non-SCC DFTB (tight binding) predicts that coesite (O2Si) (#15) (under uniaxial strain of -2.4% in the [001] direction) has an elastic strain energy of 2.203 meV atom⁻¹ and a uniaxial normal stress (compression negative) of -2.618 GPa.
MACE-MPA-0 (machine-learned potential) gives GdNi2P2 (#139) (under uniaxial strain of +0.8% in the [100] direction) an elastic strain energy of 0.627 meV atom⁻¹ and a uniaxial normal stress (compression negative) of 1.753 GPa.
EAM (force field) gives Co5Pd (#123) (-1.5% equibiaxial strain in (110)) an elastic strain energy of 3.113 meV atom⁻¹ and a mean in-plane stress σ∥ (positive = tensile) of -2.937 GPa.
SG4 predicts that BO2SeY (#36) (under uniaxial strain of +2.4% in the [010] direction) has an elastic strain energy of 1.872 meV atom⁻¹ and a uniaxial normal stress (compression negative) of 1.424 GPa.
LDA predicts that 3R-GaSe (under uniaxial strain of +1.6% in the [1-100] direction) has an elastic strain energy of 1.635 meV atom⁻¹ and a uniaxial normal stress (compression negative) of 1.356 GPa.
MACE-MPA-0 (machine-learned potential) predicts that Mg2PdAl (P4/mmm) (-1.2% uniaxial strain along [100]) has an elastic strain energy of 0.342 meV atom⁻¹ and a uniaxial normal stress (compression negative) of -0.512 GPa.
PET-OMAD-S (machine-learned potential) predicts that Ag2ZnSiS4 (Pc) (+3% uniaxial strain along [010], other dimensions held) has an elastic strain energy of 5.261 meV atom⁻¹ and a uniaxial normal stress (compression negative) of 2.741 GPa.
EAM (force field) gives AuPd2Pt (#123) (+2% equibiaxial strain in (001)) an elastic strain energy of 5.813 meV atom⁻¹ and a mean in-plane stress σ∥ (positive = tensile) of 2.890 GPa.
r²SCAN predicts that La2CdPtO6 (R-3) (+1.2% uniaxial strain along [1-100]) has an elastic strain energy of 0.675 meV atom⁻¹ and a uniaxial normal stress (compression negative) of 1.422 GPa.
vdW-DF2 predicts that Ag2Bi4Mg2Sr3 (#164) (+2.4% (0001) biaxial strain, out-of-plane dimension fixed) has an elastic strain energy of 10.35 meV atom⁻¹ and a mean in-plane stress σ∥ (positive = tensile) of 1.934 GPa.
SevenNet-0+D3(BJ) (machine-learned potential) predicts that Ba3ZnSe4 (R-3c) (+1.6% uniaxial strain along [0001], other dimensions held) has an elastic strain energy of 1.405 meV atom⁻¹ and a uniaxial normal stress (compression negative) of 0.829 GPa.
r²SCAN predicts that CeNi2P2 (#139) (+0.8% equibiaxial strain in (100)) has an elastic strain energy of 1.554 meV atom⁻¹ and a mean in-plane stress σ∥ (positive = tensile) of 2.131 GPa.
MACE-MPA-0 (machine-learned potential) gives Mg3Nb6O11 (#164) (-1.5% equibiaxial strain in (0001)) an elastic strain energy of 4.755 meV atom⁻¹ and a mean in-plane stress σ∥ (positive = tensile) of -4.264 GPa.
PBEsol gives F6InSb (#12) (under uniaxial strain of -3% in the [100] direction) an elastic strain energy of 1.704 meV atom⁻¹ and a uniaxial normal stress (compression negative) of -0.529 GPa.
PBEsol gives YbScRh2Te2 (P-4m2) (+0.5% biaxial strain in the (001) plane) an elastic strain energy of 0.550 meV atom⁻¹ and a mean in-plane stress σ∥ (positive = tensile) of 0.937 GPa.
CHGNet 0.3.0 (machine-learned potential) predicts that Ge2Ir2U (#139) (+3% (001) biaxial strain, out-of-plane dimension fixed) (remark: not the ground state) has an elastic strain energy of 25.41 meV atom⁻¹ and a mean in-plane stress σ∥ (positive = tensile) of 7.026 GPa.
MACE-MPA-0 (machine-learned potential) gives Cr5Ir (#123) (-3% equibiaxial strain in (001)) an elastic strain energy of 16.45 meV atom⁻¹ and a mean in-plane stress σ∥ (positive = tensile) of -6.821 GPa.
SevenNet-0 (machine-learned potential) gives CaOF (C2/m) (+2.4% biaxial strain in the (001) plane) an elastic strain energy of 5.407 meV atom⁻¹ and a mean in-plane stress σ∥ (positive = tensile) of 2.604 GPa.
PET-OMat-S (machine-learned potential) predicts that PtSnU (#189) (+1.5% [1-100] uniaxial strain, lateral dimensions fixed) has an elastic strain energy of 2.084 meV atom⁻¹ and a uniaxial normal stress (compression negative) of 1.947 GPa.
MACE-MPA-0 (machine-learned potential) gives Mo3S4 (#148) (under +4.5% shear between [11-20] and [0001]) an elastic strain energy of 2.573 meV atom⁻¹ and a shear stress τ of 0.993 GPa.
PET-OMat-S (machine-learned potential) gives CrNi3Pt4 (#139) (under uniaxial strain of -2.4% in the [001] direction) an elastic strain energy of 3.691 meV atom⁻¹ and a uniaxial normal stress (compression negative) of -3.526 GPa.
BLYP predicts that ilmenite-type CuO3V (#148) (+4.5% [0001] uniaxial strain, lateral dimensions fixed) has an elastic strain energy of 8.438 meV atom⁻¹ and a uniaxial normal stress (compression negative) of 6.024 GPa.
SevenNet-0 (machine-learned potential) gives wolframite NiO4W (+1% equibiaxial strain in (010)) an elastic strain energy of 1.433 meV atom⁻¹ and a mean in-plane stress σ∥ (positive = tensile) of 2.037 GPa.
TPSS predicts that LaO12Sb2Sn2Y (#157) (+2.25% equibiaxial strain in (0001)) has an elastic strain energy of 11.23 meV atom⁻¹ and a mean in-plane stress σ∥ (positive = tensile) of 5.767 GPa.